First-principles data

## tetragonal Ru2KSb2 (space group #139)
r2SCAN+rVV10 results
density ρ: 6.69 g/cm³
energy above the lowest-energy combination of other phases: 135 meV atom⁻¹
cohesive energy: 4.16 eV per atom
DOS at EF: 0.58 per eV per atom

## tetragonal BeLiN (space group #140)
DFT (r2SCAN) results
density ρ: 1.56 g/cm³
cohesive energy: 4.22 eV per atom